{"formula": "ordered Zn0.625Hg0.375S", "sg": "P3m1", "xc": "PBEsol", "remark": "without LO-TO splitting", "highest optical phonon frequency at Γ [cm^-1]": 335}
{"formula": "Ba3La", "sg": "Pm-3m", "xc": "PBEsol", "⟨vF⟩ [10⁵ m/s]": 3.379, "free-carrier plasma energy averaged over all directions [eV]": 3.529, "(ρλ)_avg over directions [10⁻¹⁶ Ω m²]": 16.13}